We ran r2SCAN+rVV10 on IrPtSnSiSb in P-3m1 and found that its density is 10.77 g/cm³, its energy above competing phases is 135 meV/atom, its cohesive energy is 5.41 eV/atom and its states at Fermi level is 0.30 per eV per atom. We ran HSE06 hybrid DFT on Nb5TbK2O15 in No. 127 and found that its density is 5.13 g/cm³ and its energy above competing phases is 30 meV/atom. We ran r2SCAN+rVV10 on Cs2MnGaO8H4 in No. 1 (without spin polarization) and found that its density is 3.62 g/cm³ and its cohesive energy is 4.04 eV/atom. We ran r2SCAN meta-GGA on BaCr2SnS5 in P-1 and found that its density is 3.93 g/cm³, its energy above competing phases is 32 meV/atom and its cohesive energy is 4.24 eV/atom. We ran r2SCAN+rVV10 on FeAlSb in P3m1 and found that its density is 6.25 g/cm³, its energy above competing phases is 220 meV/atom, its cohesive energy is 3.79 eV/atom and its states at Fermi level is 0.45 per eV per atom. When WNbSrTe5 in No. 11 is calculated with r2SCAN meta-GGA, the density is 6.85 g/cm³, the energy above competing phases is 72 meV/atom, the cohesive energy is 4.13 eV/atom and the states at Fermi level is 0.38 per eV per atom. We ran r2SCAN+U on Fe2Cu4O5 in No. 122 and found that its density is 4.73 g/cm³ and its energy above competing phases is 236 meV/atom. We ran r2SCAN+U on VCu3O5 in No. 10 and found that its density is 5.67 g/cm³, its energy above competing phases is 56 meV/atom and its states at Fermi level is 0.04 per eV per atom. We ran r2SCAN+rVV10 on TaAgSb2Te6 in No. 164 and found that its density is 7.24 g/cm³, its energy above competing phases is 80 meV/atom, its cohesive energy is 3.34 eV/atom and its states at Fermi level is 0.34 per eV per atom. When SnInBSe5 in No. 2 is calculated with r2SCAN+rVV10, the density is 5.26 g/cm³, the energy above competing phases is 81 meV/atom and the cohesive energy is 3.60 eV/atom. When Ag3BaP in No. 143 is calculated with r2SCAN meta-GGA, the density is 7.09 g/cm³, the energy above competing phases is 75 meV/atom, the cohesive energy is 3.26 eV/atom and the states at Fermi level is 0.16 per eV per atom. When Nb2Ba2O5 in No. 129 is calculated with r2SCAN meta-GGA, the density is 6.51 g/cm³, the energy above competing phases is 43 meV/atom, the cohesive energy is 6.33 eV/atom and the states at Fermi level is 0.23 per eV per atom. We ran r2SCAN meta-GGA on PbTi2 in No. 194 and found that its density is 8.79 g/cm³, its energy above competing phases is 26 meV/atom, its cohesive energy is 4.18 eV/atom and its states at Fermi level is 0.11 per eV per atom. We ran r2SCAN+rVV10 on ZrW2O7 in P21/c and found that its density is 8.15 g/cm³, its energy above competing phases is 62 meV/atom, its cohesive energy is 6.94 eV/atom and its states at Fermi level is 0.21 per eV per atom. We ran r2SCAN meta-GGA on AgCrZr2 in No. 85 and found that its density is 7.26 g/cm³, its energy above competing phases is 98 meV/atom, its cohesive energy is 4.41 eV/atom and its states at Fermi level is 0.49 per eV per atom. We ran r2SCAN+rVV10 on BaTlF5 in No. 19 and found that its density is 7.15 g/cm³, its energy above competing phases is 28 meV/atom and its cohesive energy is 4.31 eV/atom. When SnAl2O5 in No. 10 is calculated with r2SCAN+rVV10, the density is 4.83 g/cm³, the energy above competing phases is 58 meV/atom and the cohesive energy is 5.93 eV/atom. When Fe2MgO4 in No. 166 is calculated with r2SCAN meta-GGA, the density is 4.23 g/cm³, the energy above competing phases is 97 meV/atom and the cohesive energy is 5.18 eV/atom. Experiment gives Fe2MgO4 (spinel, Fd-3m) a density of 4.52 g/cm³ (given as specific gravity). We ran r2SCAN meta-GGA on GaFe2Y2Ge2Si in No. 1 (without spin polarization) and found that its density is 6.41 g/cm³, its cohesive energy is 4.62 eV/atom and its states at Fermi level is 0.485 per eV per atom. When Al2C3N6 in No. 167 is calculated with r2SCAN+rVV10, the density is 2.51 g/cm³, the energy above competing phases is 58 meV/atom and the cohesive energy is 5.97 eV/atom. When RhLa3S6 in No. 26 (without spin polarization) is calculated with r2SCAN+rVV10, the density is 5.35 g/cm³ and the cohesive energy is 5.74 eV/atom. We ran r2SCAN meta-GGA on TlAsO3 in R-3 and found that its density is 6.46 g/cm³, its energy above competing phases is -31 meV/atom and its cohesive energy is 3.95 eV/atom. We ran r2SCAN+U on Sc2NiO4 in No. 36 and found that its density is 4.82 g/cm³ and its energy above competing phases is 84 meV/atom. We ran r2SCAN meta-GGA on TiCu2O4 in No. 3 and found that its density is 5.37 g/cm³, its energy above competing phases is 36 meV/atom and its cohesive energy is 5.24 eV/atom. We ran r2SCAN meta-GGA on Ni9Ba in No. 147 and found that its density is 7.26 g/cm³, its energy above competing phases is 31 meV/atom, its cohesive energy is 4.36 eV/atom and its states at Fermi level is 1.11 per eV per atom. We ran r2SCAN meta-GGA on Ni2Zr5Th in No. 38 and found that its density is 7.95 g/cm³, its energy above competing phases is 37 meV/atom, its cohesive energy is 5.65 eV/atom and its states at Fermi level is 1.22 per eV per atom. When AgZn3ScSe5 in P3m1 is calculated with r2SCAN+rVV10, the density is 5.58 g/cm³, the energy above competing phases is 6 meV/atom and the cohesive energy is 3.60 eV/atom. We ran r2SCAN+U on Cd2FeOsO6 in P21/c and found that its density is 8.37 g/cm³ and its energy above competing phases is 27 meV/atom. When Ga5Fe3O12 in No. 187 is calculated with r2SCAN meta-GGA, the density is 5.68 g/cm³, the energy above competing phases is 106 meV/atom and the cohesive energy is 4.95 eV/atom. When Ti4InN5 in No. 166 is calculated with r2SCAN meta-GGA, the density is 5.69 g/cm³, the energy above competing phases is 112 meV/atom, the cohesive energy is 6.00 eV/atom and the states at Fermi level is 0.15 per eV per atom. When BiGaO3 in Cm is calculated with r2SCAN+rVV10, the density is 8.46 g/cm³, the energy above competing phases is 16 meV/atom and the cohesive energy is 4.53 eV/atom. We ran r2SCAN meta-GGA on IrSrBa2O6 in No. 12 and found that its density is 6.88 g/cm³, its energy above competing phases is -58 meV/atom and its cohesive energy is 5.30 eV/atom.